DFT-LDA gives the (001) face of SScSe in C2/m (film thickness 15.1 Å) an EA of 4.58 eV.

DFT (PBEsol) gives Nb substituting for Ta (site 4 of 5) in Ta7Mo in Pmmm (1 in 28) an energy of substitution of 0.02 eV.